crystal & space group & theory & calculated energy gap [eV] \\
\hline
HfCd & P4/nmm & PBEsol & 0.00 \\
TlLiBr$_2$Cl$_2$ & Cm & LDA & 1.47 \\